With a calculation of effective masses (r2SCAN on HSE06's structure, without spin-orbit coupling), we obtain for MgS in #216 a m*<sub>DOS</sub>,e of 0.28 mₑ, a DOS effective mass m<sub>d</sub>* for holes of 6.20 mₑ, an average effective mass of holes of 1.58 mₑ, a minimum CB to CB+1 separation ΔE<sub>min</sub> around the CBM of 4.28 eV, a minimum directional electron effective mass of 0.28 mₑ and a heaviest principal electron mass of 0.28 mₑ.